First-principles data

Q: What does r2SCAN give for a FeCrP(001) slab (space group Pnma) (outermost layer Cr, subsurface P)?
A: The moment within spheres of topmost atoms (Cr) is 3.29 μB and the moment within spheres of topmost atoms (Fe) is 2.32 μB.

Q: What does r2SCAN with HSE06 band edges give for Ba vacancy in BaSr2O3 (space group P-3m1) (remark: further charges may be stable)?
A: The transition level above valence band (-1/-2) is 1.05 eV and the transition level below conduction band (-1/-2) is 3.11 eV.